DFT results

According to DFT-HSE06, B$_{2}$PbTe$_{4}$ (I422) has a theoretical energy band gap of 1.41 eV.
According to DFT-HSE06, Mg$_{2}$Mn$_{2}$S$_{3}$Se (R3m) (on the lattice of Mg2Cd2S3Se) has a theoretical energy band gap of 2.12 eV.
At the HSEsol level, In2ZrBr6 (P-31m) (at 3 GPa) shows a theoretical energy band gap of 1.50 eV.
At the SCAN level, Hf$_{3}$S$_{7}$SeSn (P3m1) shows a theoretical energy band gap of 0.80 eV.